Computed values

crystal & space group & functional & result \\
\hline
Mg$_6$CrN$_5$ & P6$_3$/mcm & r2SCAN meta-GGA & magnitude of C$_Q$(Cr) 30.7 MHz; maximum chromium nuclear quadrupole resonance (NQR) frequency 16.8 MHz \\
SrPdCuGa & R3m & r2SCAN meta-GGA & magnitude of C$_Q$(Pd) 164 MHz; maximum palladium nuclear quadrupole resonance (NQR) frequency 49.1 MHz; V$_{zz}$(Cu) 6.59 ×10²¹ V/m²; Cu-site field-gradient asymmetry parameter 0.00; magnitude of C$_Q$(Cu) 35.0 MHz; maximum copper nuclear quadrupole resonance (NQR) frequency 17.5 MHz \\
Sc$_{12}$Co$_6$Te & Im$\bar{3}$ & r2SCAN meta-GGA & magnitude of C$_Q$(Co) 53.0 MHz; maximum cobalt nuclear quadrupole resonance (NQR) frequency 10.7 MHz; V$_{zz}$(Te) 0.00 ×10²¹ V/m² \\
Sr$_2$Pd$_4$GaAs$_3$ & P$\bar{4}$m2 & r2SCAN meta-GGA & magnitude of C$_Q$(Ga) 22.4 MHz; maximum gallium nuclear quadrupole resonance (NQR) frequency 11.2 MHz \\
Hf$_3$Zr$_2$In & Cmmm & r2SCAN meta-GGA & magnitude of C$_Q$(In) 86.4 MHz; maximum indium nuclear quadrupole resonance (NQR) frequency 14.4 MHz \\
Ta$_2$Pd$_9$Al & P4/mmm & r2SCAN meta-GGA & magnitude of C$_Q$(Al) 0.178 MHz; maximum aluminum nuclear quadrupole resonance (NQR) frequency 0.053 MHz \\
maricite sodium nickel phosphate & Pnma & r2SCAN+U & magnitude of C$_Q$(Ni) 32.5 MHz; maximum nickel nuclear quadrupole resonance (NQR) frequency 18.7 MHz; V$_{zz}$(P) 0.75 ×10²¹ V/m²; P-site field-gradient asymmetry parameter 0.80 \\
Mg$_2$Ag$_5$Ga & Pbam & r2SCAN meta-GGA & magnitude of C$_Q$(Ga) 8.37 MHz; maximum gallium nuclear quadrupole resonance (NQR) frequency 4.30 MHz \\
Na2Be2F7 & C2/m & r2SCAN meta-GGA & magnitude of C$_Q$(Be) 0.615 MHz; maximum beryllium nuclear quadrupole resonance (NQR) frequency 0.351 MHz \\
ThZnPN & R$\bar{3}$m & r2SCAN meta-GGA & magnitude of C$_Q$(Zn) 7.35 MHz; maximum zinc nuclear quadrupole resonance (NQR) frequency 2.21 MHz; V$_{zz}$(P) -0.49 ×10²¹ V/m²; P-site field-gradient asymmetry parameter 0.00; V$_{zz}$(N) -0.33 ×10²¹ V/m²; N-site field-gradient asymmetry parameter 0.00 \\
RbBrF6 & R-3m & r2SCAN meta-GGA & magnitude of C$_Q$(Br) 7.51 MHz; maximum bromine nuclear quadrupole resonance (NQR) frequency 3.75 MHz; V$_{zz}$(F) 20.2 ×10²¹ V/m²; F-site field-gradient asymmetry parameter 0.07 \\
CsNa(SH)2 & I4/m & r2SCAN meta-GGA & magnitude of C$_Q$(Na) 1.69 MHz; maximum sodium nuclear quadrupole resonance (NQR) frequency 0.843 MHz; V$_{zz}$(H) 2.20 ×10²¹ V/m²; H-site field-gradient asymmetry parameter 0.02; magnitude of C$_Q$(H) 0.152 MHz; maximum hydrogen nuclear quadrupole resonance (NQR) frequency 0.115 MHz \\
Mg$_2$NiRhGe$_2$ & Ibam & r2SCAN meta-GGA & magnitude of C$_Q$(Ni) 5.46 MHz; maximum nickel nuclear quadrupole resonance (NQR) frequency 2.73 MHz; V$_{zz}$(Rh) -0.68 ×10²¹ V/m²; Rh-site field-gradient asymmetry parameter 0.67; V$_{zz}$(Ge) -4.11 ×10²¹ V/m²; Ge-site field-gradient asymmetry parameter 0.18 \\
MnCo$_4$ & I4/m & r2SCAN meta-GGA & magnitude of C$_Q$(Co) 24.8 MHz; maximum cobalt nuclear quadrupole resonance (NQR) frequency 5.05 MHz \\
Li$_2$Mg$_2$IrAuIn$_2$ & P$\bar{4}$m2 & r2SCAN meta-GGA & magnitude of C$_Q$(In) 151 MHz; maximum indium nuclear quadrupole resonance (NQR) frequency 24.2 MHz \\
CoNi$_3$Pd & P2$_1$/m & r2SCAN meta-GGA & magnitude of C$_Q$(Pd) 35.1 MHz; maximum palladium nuclear quadrupole resonance (NQR) frequency 9.36 MHz \\
La$_2$Pt$_2$In & P4/mbm & r2SCAN meta-GGA & magnitude of C$_Q$(In) 82.0 MHz; maximum indium nuclear quadrupole resonance (NQR) frequency 13.7 MHz \\
Au$_3$Ga$_2$Bi$_2$ & C2/m & r2SCAN meta-GGA & magnitude of C$_Q$(Bi) 229 MHz; maximum bismuth nuclear quadrupole resonance (NQR) frequency 36.9 MHz \\
BaSrCu$_3$CmO$_7$ & Pmm2 & r2SCAN+U & magnitude of C$_Q$(Sr) 39.8 MHz; maximum strontium nuclear quadrupole resonance (NQR) frequency 6.36 MHz \\
CuGaSn & R$\bar{3}$m & r2SCAN meta-GGA & magnitude of C$_Q$(Ga) 7.87 MHz; maximum gallium nuclear quadrupole resonance (NQR) frequency 3.93 MHz; V$_{zz}$(Sn) 6.46 ×10²¹ V/m²; Sn-site field-gradient asymmetry parameter 0.00 \\
alpha-PbO2-type germania & Pbcn & r2SCAN meta-GGA & magnitude of C$_Q$(O) 8.10 MHz; maximum oxygen nuclear quadrupole resonance (NQR) frequency 2.36 MHz \\
ZrTi2Rh & Immm & r2SCAN meta-GGA & magnitude of C$_Q$(Ti) 13.0 MHz; maximum titanium nuclear quadrupole resonance (NQR) frequency 2.56 MHz; V$_{zz}$(Rh) 5.56 ×10²¹ V/m²; Rh-site field-gradient asymmetry parameter 0.99 \\
MoCoB & Pnma & r2SCAN meta-GGA & magnitude of C$_Q$(Co) 24.4 MHz; maximum cobalt nuclear quadrupole resonance (NQR) frequency 5.13 MHz; V$_{zz}$(B) -0.27 ×10²¹ V/m²; B-site field-gradient asymmetry parameter 0.17; magnitude of C$_Q$(B) 0.267 MHz; maximum boron nuclear quadrupole resonance (NQR) frequency 0.134 MHz \\
C$_{30}$H$_{40}$N$_2$O$_2$S$_4$ & P$\bar{1}$ & r2SCAN+rVV10 & magnitude of C$_Q$(N) 3.65 MHz; maximum nitrogen nuclear quadrupole resonance (NQR) frequency 2.90 MHz \\